Computed values

K6HgF8 (R-3); r²SCAN; field gradient Vzz (K) 1.12 ×10²¹ V/m²; field gradient's asymmetry (K) 0.49; quadrupole coupling size (K) 1.63 MHz; highest NQR line (K) 0.848 MHz
Ca2CrO3(PO4) (Cm); r2SCAN+U; bulk over shear modulus 2.63; longitudinal sound speed 6.57 km/s; transverse sound speed 3.30 km/s; mean sound speed 3.70 km/s; Debye temperature 459 K; minimum lattice thermal conductivity 1.3 W/(m K)
AuF5 (C2/c); r2SCAN+rVV10; resistivity times mean free path along worst axis 85.6 ×10⁻¹⁶ Ω m²; spin polarisation of current 22 %
BaAu11Ge (C2/m); r²SCAN; field gradient Vzz (Ba) -2.09 ×10²¹ V/m²; field gradient's asymmetry (Ba) 0.02; quadrupole coupling size (Ba) 11.9 MHz; highest NQR line (Ba) 5.97 MHz; field gradient Vzz (Ge) -9.97 ×10²¹ V/m²; field gradient's asymmetry (Ge) 0.28
C17H14N2O3 (P-1); r2SCAN+rVV10; energy above hull 195 meV/atom; cohesive energy 5.23 eV/atom; density 1.50 g/cm³
Hf6FeAs2 (P-62m); r²SCAN; nearest neighbours (Hf–Fe) 2.55 Å; nearest neighbours (Hf–As) 2.85 Å
La2Ag2Sn (P4/mbm); r²SCAN; permittivity at 633 nm (ε1) -2.1; permittivity at 633 nm (ε2) 18
Pd8SiSb2 (C2/m); r²SCAN; formation energy -0.47 eV per atom
Rh3AuZn4 (Pmmm); r²SCAN; resistivity times mean free path along worst axis 14.8 ×10⁻¹⁶ Ω m²
LaGa2Al2 (P4/nmm); r²SCAN; width of hyperbolic range 0.00 eV; mean interband ε2 from 800 to 2500 nm 51
PbGd2I2 (P-3m1); r2SCAN+rVV10; distance to the next valence band of its spin 0.00 eV
Ba2Lu2O5 (Ima2); r²SCAN; electrons per atom (filled shells, O 2p) 5.1; band centre from the valence band top (filled shells, O 2p) -2.06 eV